Computed values

According to r2SCAN meta-GGA, the Si(P) defect in B4N3P in Amm2 (sublattice concentration 1/8) has a substitutional energy of 2.75 eV.
At the HSE06 hybrid DFT level, NbMoSn4 in I4/mcm shows a mean density of states in a window of roughly ±0.4 eV centred on EF of 0.450 states/eV per atom.
According to DFT (PBEsol), a neutral Zr-on-Si antisite (next to 6 Sc and 3 Zr) in ScZrSi in P-62m (27-atom cell, from the pure elements) has an E_f of 3.32 eV.
At the HSE06 hybrid DFT level, the (100) InAlAsSb surface in Pmmn (17.5 Å thick film) (remark: doubtful: it includes the strain energy of another functional's geometry) shows an E_surf of 0.30 J m⁻².
At the DFT (PBEsol) level, Y2Fe2Ga in P2/m shows an elastic-constant Debye temperature TD of 316.2 K.
According to MEAM (force field), Cr3FeCo8 in Cm has an incompressibility of 202 GPa.
According to HSE06 hybrid DFT, the Si(As) defect in WZ indium arsenide (doped with 6.25% silicon) (remark: doubtful) has a total spin moment ms of the cell of 0.250 μB and a max. atomic spin moment ms of 0.041 μB.
According to r2SCAN+rVV10, the O(i)^0 defect in Cu2NiSnO4 in P2/m (relative to the pure elements, supercell of 32 atoms) has an E_f of -0.70 eV.
At the HISS level, Br substituting for Cl in Ba3Tm2O5Cl2 in I4/mmm (1 in 4) (remark: doubtful) shows a calculated maximum gap around the Fermi energy of 5.727 eV.
At the PET-OMat-S (machine-learned potential) level, the (101) Sc3RhNi2 surface in P4/mmm (9.0 Å thick film) shows an E_surf of 1.65 J m⁻².
At the DFT (PBEsol) level, AuSn5P4 in I4/mmm shows a mean atomic volume of 21.3 Å^3/atom.
At the r2SCAN meta-GGA level, the Sn(V) defect (site 2 of 3) in V5Mn6Ga in C2/m (sublattice concentration 1/10) (remark: doubtful) shows a substitutional energy of 0.22 eV.
At the BEEF-vdW level, Ga2Mg5Bi in I4/mmm shows a calculated band-gap energy of 0.00 eV.
At the HSE06 hybrid DFT level, NdTiGe in P4/nmm shows a calculated band-gap energy of 0.00 eV.
According to HSE06 hybrid DFT, the (110) surface of Pd8Zn2Sb in C2/m (11.6 Å film) has a calculated band-gap energy of 0.00 eV.
According to DFT (PBEsol), the (001) surface of La2NTe in P4/nmm (9.3 Å film) has an E_surf of 0.38 J m⁻².